Simulation summary

PET-OMat-S+D3(BJ) (machine-learned potential) predicts that AlYIn$_2$N$_4$ (Ama2) has a G$_{VRH}$ of 49.71 GPa, a Young's modulus (Voigt–Reuss–Hill average) of 132.7 GPa, a max. Γ phonon freq. (computed cell) of 666.4 cm-1, an energy relative to the I$\bar{4}$ ordering of 9.292 meV per atom, an isotropic Poisson ratio (VRH) of 0.335 and a polycrystalline P-wave velocity of 5.956 km/s. PET-OMat-S (machine-learned potential) predicts that Pt$_5$Lu (P6/mmm) has a compression modulus of 186 GPa.